1. free-standing (100) slab of tetragonal (P42/nmc) HfO$_2$ with 8 cation layers, indexing cell: 3.6 × 3.6 × 5.2 Å, supercell: 2×1, surfaces: bare: r²SCAN+rVV10 (remark: this method missed its lab check; it may have no barrier to the lower form; only metastable) interlayer relaxation between cation layers 7 and 8 relative to the bulk (numbered from the surface with the higher vacuum level) -15.2 %